r2SCAN predicts that a sheet of PdTeO3 (P21/m) (2 layers) has a harmonic average of the effective mass of holes over crystal directions of 1.488 m_e.
MS-PBEl predicts that rhombohedral GaAl3BAs5 (No. 160) has a harmonic average of the effective mass of holes over crystal directions of 0.200 m_e.
PBEsol gives tetragonal CsRb3Sr4Sb4 (No. 107) a harmonic average of the effective mass of holes over crystal directions of 0.814 m_e, a G_VRH of 7.02 GPa, an isotropic Young's modulus in the Voigt–Reuss–Hill (VRH) scheme of 18.41 GPa, a highest zone-center phonon frequency of the computed cell of 150.0 cm-1, a formation energy referenced to the P4/nmm phases of RbSrSb and CsSrSb of 0.811 meV atom⁻¹ and a Poisson's ratio (Voigt–Reuss–Hill average) of 0.311.
mTASK predicts that monoclinic Ba2PdPH (No. 11) has a harmonic average of the effective mass of holes over crystal directions of 0.435 m_e.
PBEsol predicts that monoclinic Rb2TeBr2Cl2I2 (No. 12) has a harmonic average of the effective mass of holes over crystal directions of 1.046 m_e, a G_VRH of 4.79 GPa, an isotropic Young's modulus in the Voigt–Reuss–Hill (VRH) scheme of 12.46 GPa, a highest zone-center phonon frequency of the computed cell of 247.7 cm-1, a formation energy referenced to the I4/m phases of Rb2TeBr4I2 and Rb2TeCl4I2 of 0.220 meV atom⁻¹ and a Poisson's ratio (Voigt–Reuss–Hill average) of 0.301.
r2SCAN+D3(BJ) gives rhombohedral strontium dithionate (No. 146) (remark: doubtful) a harmonic average of the effective mass of holes over crystal directions of 2.083 m_e.
r2SCAN+D3(BJ)-ATM gives monoclinic SnSSe (No. 12) (remark: doubtful) a harmonic average of the effective mass of holes over crystal directions of 0.490 m_e.
HSE06 gives tetragonal CsMgP (No. 129) a harmonic average of the effective mass of holes over crystal directions of 0.824 m_e.
r2SCAN gives monoclinic Ba7Sb4O (No. 12) a harmonic average of the effective mass of holes over crystal directions of 1.849 m_e.
r2SCAN predicts that monoclinic Tl5F3Br2 (No. 12) has a harmonic average of the effective mass of holes over crystal directions of 0.859 m_e, a G_VRH of 3.37 GPa, an isotropic Young's modulus in the Voigt–Reuss–Hill (VRH) scheme of 9.18 GPa, a Poisson's ratio (Voigt–Reuss–Hill average) of 0.360 and a speed of sound (longitudinal, polycrystalline) of 1.466 km s⁻¹.
SCAN gives monoclinic MgAgInSeS2 (No. 8) (remark: doubtful) a harmonic average of the effective mass of holes over crystal directions of 1.032 m_e.
HSE06 predicts that orthorhombic Cu2HgSnSe2S2 (No. 42) has a harmonic average of the effective mass of holes over crystal directions of 0.852 m_e and a formation energy referenced to the I-42m phases of Cu2HgSnSe4 and Cu2HgSnS4 of 6.404 meV atom⁻¹.
PBEsol gives SrV2O6 (C2/c) (remark: doubtful) a harmonic average of the effective mass of holes over crystal directions of 4.247 m_e.
r2SCAN+D3(BJ) predicts that monoclinic Ga2TeS4 (No. 12) (remark: doubtful) has a harmonic average of the effective mass of holes over crystal directions of 0.641 m_e.
HSE06 predicts that tetragonal NaLi5Te2F2 (No. 139) has a harmonic average of the effective mass of holes over crystal directions of 0.354 m_e, a G_VRH of 28.58 GPa, an isotropic Young's modulus in the Voigt–Reuss–Hill (VRH) scheme of 69.52 GPa, a highest zone-center phonon frequency of the computed cell of 440.5 cm-1, a formation energy referenced to the Pm-3m phases of Na3TeF and Li3TeF of 25.81 meV atom⁻¹ and a Poisson's ratio (Voigt–Reuss–Hill average) of 0.216.
r2SCAN+D3(BJ) predicts that a free-standing 2D crystal of monoclinic AsSe2 (No. 5) (2 monolayers) has a harmonic average of the effective mass of holes over crystal directions of 0.384 m_e.